Simulation summary

Q: What does r2SCAN+rVV10 give for antipolar orthorhombic (Pbca) HfO2 with In on 6.25% of the cation sites and compensating vacancies on 1.56% of the O sites (clamped to the polar phase's (001) plane at -2% biaxial strain, in its own lowest orientation, one quasi-random Hf30In2O63 cell)?
A: The effective coordination number of indium is 6.4, the mean interatomic distance from In to its bonded neighbors is 2.184 Å, the effective coordination number of hafnium is 6.7, the mean interatomic distance from Hf to its bonded neighbors is 2.129 Å, the effective coordination number of oxygen is 3.4 and the mean interatomic distance from O to its bonded neighbors is 2.131 Å.